Simulation summary

HSE06 on r²SCAN+rVV10 geometries predicts that Sr,Ta-codoped polar orthorhombic HfO2 (Pca2₁) with 6.25% Sr and 12.5% Ta on the cation sites (stress-free, one quasi-random Hf26Ta4Sr2O64 cell, lowest unconstrained path found for polarization reversal in 32 formula units) (remark: the saddle is unconfirmed) has a computed band gap (at the transition state) of 5.21 eV.